Formula & Symmetry & Case & Method & Remark & Result \\
\hline
ZrTi$_{3}$O$_{8}$ & Cm & uniaxial strain ε = +1% along [100] & rigid-ion Morse (force field) & - & E(ε) − E(0) 0.393 meV per atom; axial stress under uniaxial loading (tensile positive) 1.141 GPa \\
Ni20B6Sn3 & Fm-3m & -1.5% uniaxial strain along [111] & PET-OMat-S (machine-learned potential) & - & E(ε) − E(0) 1.600 meV per atom; axial stress under uniaxial loading (tensile positive) -3.288 GPa \\
LaLuAl$_{2}$O$_{6}$ & P$\bar{3}$m1 & +2.25% (11$\bar{2}$0) biaxial strain, out-of-plane dimension fixed & MACE-MPA-0 (machine-learned potential) & - & E(ε) − E(0) 13.23 meV per atom; ⟨σ$_{∥}$⟩ (tension positive) 7.132 GPa \\
Cu$_{3}$Ag$_{3}$Sn$_{2}$ & Pmm2 & +2% (001) biaxial strain, out-of-plane dimension fixed & PET-OMAD-S (machine-learned potential) & - & E(ε) − E(0) 7.967 meV per atom; ⟨σ$_{∥}$⟩ (tension positive) 3.822 GPa \\
wurtzite GaAs & P6$_{3}$mc & uniaxial strain ε = +1.2% along [11$\bar{2}$0] & DFT-PBEsol & - & E(ε) − E(0) 1.131 meV per atom; axial stress under uniaxial loading (tensile positive) 1.330 GPa \\
Ga$_{5}$AlP$_{6}$ & Cm & under biaxial strain of +4.5% in the (001) plane & GFN1-xTB (tight binding) & - & E(ε) − E(0) 32.18 meV per atom; ⟨σ$_{∥}$⟩ (tension positive) 4.842 GPa \\
Ba$_{2}$ZrTe$_{4}$ & I4/mmm & -2.4% (001) biaxial strain, out-of-plane dimension fixed & DFT-PBE & - & E(ε) − E(0) 13.46 meV per atom; ⟨σ$_{∥}$⟩ (tension positive) -2.412 GPa \\
InAs & - & uniaxial strain ε = +2% along [111] & GFN1-xTB (tight binding) & - & E(ε) − E(0) 1.809 meV per atom; axial stress under uniaxial loading (tensile positive) 1.094 GPa \\
chalcopyrite ZnGeAs$_{2}$ & - & under biaxial strain of -0.5% in the (110) plane & PBE+D3(BJ) & - & E(ε) − E(0) 0.455 meV per atom; ⟨σ$_{∥}$⟩ (tension positive) -0.647 GPa \\
CoNi$_{2}$Cu & R3m & uniaxial strain ε = +1.2% along [11$\bar{2}$0] & PET-OMat-S (machine-learned potential) & - & E(ε) − E(0) 1.012 meV per atom; axial stress under uniaxial loading (tensile positive) 2.465 GPa \\
HfTa2ZrSi4 & Pmm2 & +2% biaxial strain in the (001) plane & DFT-PBE & doubtful & E(ε) − E(0) 8.836 meV per atom \\
CuAlTe$_{2}$ & I$\bar{4}$2d & uniaxial strain ε = -1.2% along [110] & DFT-PBEsol & - & E(ε) − E(0) 0.886 meV per atom; axial stress under uniaxial loading (tensile positive) -0.849 GPa \\
Ti5W3C4 & R3m & -1% biaxial strain in the (0001) plane & PET-MAD-S 1.6 (machine-learned potential) & - & E(ε) − E(0) 2.935 meV per atom; ⟨σ$_{∥}$⟩ (tension positive) -3.760 GPa \\
tetragonal BaTiO3 & P4mm & -1% uniaxial strain along [100] & DFT-PBEsol & - & E(ε) − E(0) 0.942 meV per atom; axial stress under uniaxial loading (tensile positive) -2.392 GPa \\
EuZn2CSe & P3m1 & -3% biaxial strain in the (0001) plane, other dimensions held & MACE-MPA-0 (machine-learned potential) & - & E(ε) − E(0) 19.07 meV per atom; ⟨σ$_{∥}$⟩ (tension positive) -6.173 GPa \\
Ga3AlN4 & P3m1 & +1.6% uniaxial strain along [0001] & LAK & - & E(ε) − E(0) 3.027 meV per atom; axial stress under uniaxial loading (tensile positive) 5.473 GPa \\
ZrTa$_{2}$WC$_{4}$ & Cmmm & under biaxial strain of +1% in the (010) plane & PET-OMat-S (machine-learned potential) & - & E(ε) − E(0) 4.866 meV per atom; ⟨σ$_{∥}$⟩ (tension positive) 6.707 GPa \\
PtPd$_{3}$SiGe$_{3}$ & Pm & under biaxial strain of +1% in the (001) plane & PET-MAD-S 1.6 (machine-learned potential) & - & E(ε) − E(0) 1.793 meV per atom; ⟨σ$_{∥}$⟩ (tension positive) 1.782 GPa \\
MgZnF$_{4}$ & Cmmm & under biaxial strain of -0.75% in the (001) plane & PET-OMAD-S (machine-learned potential) & - & E(ε) − E(0) 0.671 meV per atom; ⟨σ$_{∥}$⟩ (tension positive) -1.253 GPa \\
MgSnO$_{2}$ & P2$_{1}$/m & +3.6% shear deformation between [001] and [010] & r²SCAN+D3(BJ) & - & E(ε) − E(0) 3.998 meV per atom; tangential stress 2.284 GPa \\
Ir2Pd & I4/mmm & +1.6% biaxial strain in the (001) plane, other dimensions held & PET-OMat-S (machine-learned potential) & - & E(ε) − E(0) 13.70 meV per atom; ⟨σ$_{∥}$⟩ (tension positive) 8.861 GPa \\
Zr$_{2}$Nb$_{3}$C$_{2}$N$_{3}$ & I4mm & under biaxial strain of +3% in the (100) plane & PET-MAD-S 1.6 (machine-learned potential) & - & E(ε) − E(0) 26.78 meV per atom; ⟨σ$_{∥}$⟩ (tension positive) 12.16 GPa \\
GeSi$_{3}$O$_{8}$ & C2 & -2.25% (001) biaxial strain, out-of-plane dimension fixed & rigid-ion Morse (force field) & - & E(ε) − E(0) 2.338 meV per atom; ⟨σ$_{∥}$⟩ (tension positive) -1.224 GPa \\
In$_{7}$AlP$_{3}$Sb$_{5}$ & P3m1 & under biaxial strain of +1.6% in the (0001) plane & DFT-PBEsol & - & E(ε) − E(0) 4.124 meV per atom; ⟨σ$_{∥}$⟩ (tension positive) 1.560 GPa \\